HSE06 gives KTlIn<sub>2</sub>Cl<sub>4</sub> in #10 (remark: doubtful) a CBM effective mass of 0.36 m0.

TM gives C<sub>2</sub>H<sub>4</sub>O<sub>2</sub>SSe in #7 (P = 1.5 GPa) a CBM effective mass of 0.93 m0.

HSE06 predicts that Ba<sub>5</sub>BiSbO<sub>2</sub> in #8 has a CBM effective mass of 0.71 m0.

PBEsol gives ordered AgCl<sub>0.5</sub>I<sub>0.5</sub> in #156 a CBM effective mass of 0.20 m0.